Calculated properties

crystal; symmetry; system; theory; local magnetic moment on Rh in the transition state [μ_B]; relaxation volume ΔV_rel at the transition state [Å³]; nearest rhodium-titanium distance at the transition state [Å]; nearest rhodium-aluminum distance at the transition state [Å]
hexagonal Ti2AlN; P63/mmc; Rh diffusing by the vacancy mechanism, on the Al sublattice, in a pair with one Al vacancy; r²SCAN; 0; 0.5; 2.78; 2.79